Formula	Space group	Method	Remark	Result
V5Pt	Cmmm, No. 65	rev-vdW-DF2	doubtful: it includes the strain energy of another functional's geometry	E_form -0.26 eV/atom
LiSe8	C2, No. 5	HSE12s	-	DOS within ~0.2 eV of EF 0.224 states/eV per atom